Computed values

In3As2Sb [P3m1, trigonal], neutral As vacancy (site 1 of 2), cell size N_atoms = 24 by GGA-PBEsol -> average outward movement of the atoms coordinating the defect site -0.349 Å, greatest distance moved by any host atom 1.163 Å
AgAsS2 [R-3], neutral S-on-As antisite, 24-atom cell by GGA-PBEsol -> average outward movement of the atoms coordinating the defect site 0.095 Å, greatest distance moved by any host atom 0.433 Å
Mo2WNbS8 [Pmm2, orthorhombic], neutral Mo vacancy (site 1 of 2), cell size N_atoms = 24 by r²SCAN+D3(BJ) -> average outward movement of the atoms coordinating the defect site 0.042 Å, greatest distance moved by any host atom 0.104 Å
SnGe2Si3N8 [Pm], neutral N vacancy (site 8 of 8), 28-atom cell by GGA-PBEsol -> average outward movement of the atoms coordinating the defect site -0.109 Å, greatest distance moved by any host atom 0.400 Å
ordered Sn0.5Ge2.5N4 [Pm, monoclinic], neutral Ge vacancy (site 1 of 5), cell size N_atoms = 28 by GGA-PBEsol -> average outward movement of the atoms coordinating the defect site -0.091 Å, greatest distance moved by any host atom 0.243 Å
ordered Sn0.2Ge0.1Si0.7 [Cm, monoclinic], neutral Ge antisite on the Sn site (next to 1 Ge and 3 Si), cell size N_atoms = 30 by r²SCAN -> average outward movement of the atoms coordinating the defect site -0.135 Å, greatest distance moved by any host atom 0.139 Å
B2NP [R3m], neutral N vacancy, 28-atom cell by DFT-LDA -> average outward movement of the atoms coordinating the defect site -0.376 Å, greatest distance moved by any host atom 1.671 Å
HfSnO4 [Cmmm, orthorhombic], neutral Hf vacancy, cell size N_atoms = 24 by GGA-PBEsol -> average outward movement of the atoms coordinating the defect site 0.145 Å, greatest distance moved by any host atom 0.170 Å
AlKF4 [P4/mbm, tetragonal], neutral Al vacancy, cell size N_atoms = 24 by GGA-PBEsol -> average outward movement of the atoms coordinating the defect site 0.116 Å, greatest distance moved by any host atom 1.331 Å
W2Nb2S3Se5 [P3m1, trigonal], neutral S vacancy (site 3 of 3), cell size N_atoms = 36 by PBE+D3(BJ) -> average outward movement of the atoms coordinating the defect site 0.084 Å, greatest distance moved by any host atom 0.142 Å
CsCl [Cmmm, orthorhombic], neutral Cs vacancy, (110)-oriented, in-plane biaxial strain of -3%, supercell size 32 atoms by DFT-LDA -> average outward movement of the atoms coordinating the defect site -0.027 Å, greatest distance moved by any host atom 0.180 Å
Si2CGe [P6_3mc, hexagonal], neutral Ge antisite on the Si site (4-fold site), cell size N_atoms = 32 by GGA-PBE -> average outward movement of the atoms coordinating the defect site 0.058 Å, greatest distance moved by any host atom 0.068 Å
VTa3 [P2/m, monoclinic], neutral Ta vacancy (14-fold site), -0.8% biaxial strain in the (001) plane (cubic {211}), 32-atom supercell by GGA-PBEsol -> average outward movement of the atoms coordinating the defect site -0.048 Å, greatest distance moved by any host atom 0.294 Å
ordered WS0.5Se1.5 [P-6m2, hexagonal], neutral Se antisite on the W site (site 1 of 3), cell size N_atoms = 36 by r²SCAN+D3(BJ) -> average outward movement of the atoms coordinating the defect site 0.135 Å, greatest distance moved by any host atom 0.181 Å
MoSeTe [P-3m1], neutral Te vacancy, 24-atom cell by rev-vdW-DF2 -> average outward movement of the atoms coordinating the defect site -0.060 Å, greatest distance moved by any host atom 0.088 Å
V3MnLi2O8 [R3, rhombohedral], neutral Li vacancy (6-fold site), cell size N_atoms = 28 by GGA-PBE -> average outward movement of the atoms coordinating the defect site 0.071 Å, greatest distance moved by any host atom 0.186 Å
CuAu-ordered InGaSb2 [P-4m2], neutral Ga-on-In antisite, 32-atom cell by DFT-LDA -> average outward movement of the atoms coordinating the defect site -0.128 Å, greatest distance moved by any host atom 0.128 Å
YVO4 [I41/amd], neutral V vacancy, 36-atom cell by r²SCAN -> average outward movement of the atoms coordinating the defect site -0.450 Å, greatest distance moved by any host atom 1.736 Å
CdZn3S2Se2 [Cm], neutral S vacancy (next to 3 Cd and 1 Zn), under +2.4% of biaxial strain in the (11-20) plane (on the ordered crystal's own axes), 32-atom cell by GGA-PBEsol -> average outward movement of the atoms coordinating the defect site -0.209 Å, greatest distance moved by any host atom 0.493 Å
WZrCB [R3m, rhombohedral], neutral Zr vacancy, cell size N_atoms = 28 by GGA-PBE -> average outward movement of the atoms coordinating the defect site -0.039 Å, greatest distance moved by any host atom 0.135 Å
Sc3C2F [P-3m1, trigonal], neutral F vacancy, cell size N_atoms = 24 by r²SCAN -> average outward movement of the atoms coordinating the defect site 0.006 Å, greatest distance moved by any host atom 0.014 Å
Pt3PdS4 [Fmmm, orthorhombic], neutral S vacancy, cell size N_atoms = 24 by r²SCAN -> average outward movement of the atoms coordinating the defect site -0.067 Å, greatest distance moved by any host atom 0.143 Å
ordered W0.125Mo0.875N [Pmm2, orthorhombic], neutral Mo vacancy (site 5 of 5), cell size N_atoms = 32 by r²SCAN -> average outward movement of the atoms coordinating the defect site 0.003 Å, greatest distance moved by any host atom 0.098 Å
RuCuAl4 [I422], neutral Ru-on-Cu antisite, 24-atom cell by GGA-PBEsol -> average outward movement of the atoms coordinating the defect site -0.001 Å, greatest distance moved by any host atom 0.076 Å
IrRh3O8 [C2/m, monoclinic], neutral Rh vacancy (site 2 of 2), cell size N_atoms = 24 by GGA-PBE -> average outward movement of the atoms coordinating the defect site 0.145 Å, greatest distance moved by any host atom 0.191 Å
Ga2SrSe4 [Cccm, orthorhombic], neutral Ga vacancy, cell size N_atoms = 28 by r²SCAN -> average outward movement of the atoms coordinating the defect site -0.170 Å, greatest distance moved by any host atom 0.836 Å
ordered Zr0.5Ti0.5O2 [Pmc2_1, orthorhombic], neutral O vacancy (next to 2 Ti and 1 Zr), cell size N_atoms = 24 by GGA-PBEsol -> average outward movement of the atoms coordinating the defect site 0.035 Å, greatest distance moved by any host atom 0.210 Å
alpha′-InAg3, neutral In antisite on the Ag site, cell size N_atoms = 32 by GGA-PBE -> average outward movement of the atoms coordinating the defect site 0.038 Å, greatest distance moved by any host atom 0.084 Å
Tl3AsSe2S [Cm, monoclinic], neutral Tl antisite on the As site, cell size N_atoms = 28 by r²SCAN -> average outward movement of the atoms coordinating the defect site 0.300 Å, greatest distance moved by any host atom 0.447 Å
PdPt6Li [P4/mmm, tetragonal], neutral Pt vacancy (next to 4 Pd and 8 Pt), cell size N_atoms = 32 by GGA-PBE -> average outward movement of the atoms coordinating the defect site -0.048 Å, greatest distance moved by any host atom 0.102 Å
α-cristobalite SiO2, neutral O vacancy, cell size N_atoms = 24 by GGA-PBEsol -> average outward movement of the atoms coordinating the defect site -0.290 Å
jadeite (AlNaSi2O6), neutral Al vacancy, cell size N_atoms = 40 by GGA-PBEsol -> average outward movement of the atoms coordinating the defect site 0.166 Å, greatest distance moved by any host atom 0.274 Å